Simulation summary

monoclinic GaAlO3 [C2/m] was studied in HSEsol (remark: doubtful: it includes the strain energy of another functional's geometry), where its energy of mixing from Ga2O3 and Al2O3 in the C2/m structure equals 21.91 meV/atom.
AlGa3O6 [Cm] was studied in GGA-PBEsol, where its energy of mixing from Ga2O3 and Al2O3 in the C2/m structure equals -3.952 meV/atom.
Within GGA-PBEsol, Al3GaO6 [Cm] is found to have an energy of mixing from Ga2O3 and Al2O3 in the C2/m structure of 16.32 meV/atom.